Calculations on ordered CsCl₀.₆Br₀.₄ (Immm) with DFT (PBEsol) yield a mean atomic volume of 43.3 Å³ per atom.

With DFT (PBE), we obtain for rorisite (CaFCl) (P4/nmm) a lowest zone-center optical phonon frequency (negative if imaginary) of 132.0 cm⁻¹.

Calculations on an isolated sheet of MoS₂ with DFT-LDA yield a cell parameter a of 3.123 Å, an average nearest-neighbor distance of 2.381 Å and a z_max − z_min of the atomic positions of 3.111 Å.

With PET-OMat-S (machine-learned potential), we obtain for Co₈WTaTi₂ (P3m1) a ΔEf of -0.20 eV atom⁻¹.

With HSE06@PBE, we obtain for ordered Ba₀.₅Ca₀.₅FCl (R3̄m) (lattice fixed to that of BaSrF₂Cl₂) a calculated energy band gap of 5.64 eV.

With PET-OMAD-S (machine-learned potential), we obtain for ordered Sc₀.₅In₀.₅N (Cm) (ε_[100] = -1.2%, uniaxial) a strain-induced change in total energy of 1.255 meV atom⁻¹ and a longitudinal stress in uniaxial tension (+) or compression (−) of -2.844 GPa.

With PW91, we obtain for GaAgNd₂ (P4/mmm) (at 6 GPa) a net spin moment of 1.80 Bohr magnetons per atom.

With PET-MAD-S 1.6 (machine-learned potential), we obtain for ordered Ba₀.₅Sr₀.₅HfO₃ (P4/mmm) ((001)-plane biaxial strain: +1.6%, cell clamped out of plane) a strain-induced change in total energy of 9.093 meV atom⁻¹ and a mean in-plane stress σ∥ (positive = tensile) of 6.140 GPa.